Computed values

Within rev-vdW-DF2, adsorbed CH₃ on tetragonal WSi₂(112) (Si termination, 18.5 W/nm² preadsorbed) (slab area 1.24 × 10⁻¹⁴ cm² per cell) (remark: this method missed its lab check on clean surfaces; the layer is metastable) is found to have an adsorbate binding energy (negative = attractive) of -3.15 eV and a ΔΔE_ads vs. clean surface (positive = weaker binding) of -0.25 eV.

Within rev-vdW-DF2, RhCl₃ adsorbed on Rh(111) already carrying 9.9 O adatoms per square nanometre (slab area 1.01 × 10⁻¹⁴ cm² per cell) (remark: this method missed its lab check on clean surfaces; the layer rearranges into a higher form than its reference, and a lower one may exist; the search may have missed a lower arrangement of the layer) is found to have an adsorbate binding energy (negative = attractive) of -2.47 eV.

BH₃ adsorbed on Mo(321) already carrying 3.6 N(CH₃)₂ adsorbates per square nanometre (slab area 1.11 × 10⁻¹⁴ cm² per cell) was studied in RPBE//rev-vdW-DF2 (remark: the same calculation in rev-vdW-DF2 missed its lab check on clean surfaces), where its adsorbate binding energy (negative = attractive) equals -1.88 eV and its ΔΔE_ads vs. clean surface (positive = weaker binding) equals 0.41 eV.

Within rev-vdW-DF2, Ru(acac)2(CO)2 adsorbed on Al-terminated RuAl(100) (acac: acetylacetonate) (remark: this method missed its lab check) is found to have an adsorbate binding energy (negative = attractive) of -4.51 eV.

Al(N(CH3)2)3 adsorbed on Al-terminated θ-CuAl2(001) precovered with 3.3 (Cp) per nm² (slab area 1.83 × 10⁻¹⁴ cm² per cell) was studied in rev-vdW-DF2 (remark: this method missed its lab check on clean surfaces), where its adsorbate binding energy (negative = attractive) equals -0.91 eV.

Within r2SCAN+rVV10//rev-vdW-DF2, O3 adsorbed on Ru(0001) precovered with 1.9 chd per nm² (1.59 nm² cell, chd: 1,3-cyclohexadiene) (remark: the same calculation in rev-vdW-DF2 missed its lab check on clean surfaces; includes a transfer of charge that depends on the cell, and is probably overstated; an adsorbed state may be short-lived; only a state on top of the layer, and a chemisorbed one may have been missed; it may split as it lands) is found to have an adsorbate binding energy (negative = attractive) of -1.38 eV.

Within RPBE-D3//r2SCAN+rVV10, CoCp2 adsorbed on AlN(0001), with NH2 on three in four of the top Al atoms and NH3 on the rest (molecularly adsorbed at 1.00 per nm²) (remark: not checked against measurements; the slab has an unscreened polarization field) is found to have an electronic adsorption energy ΔE_ads, exothermic negative of -0.55 eV.

Within HSE06-D3//r2SCAN+rVV10, RuCp2 adsorbed on Ge(100)-(2×1), with one SH and one H on each dimer, and every SH on the same side of the row (molecularly adsorbed at 0.78 per nm²) (remark: not checked against measurements) is found to have an electronic adsorption energy ΔE_ads, exothermic negative of -0.80 eV.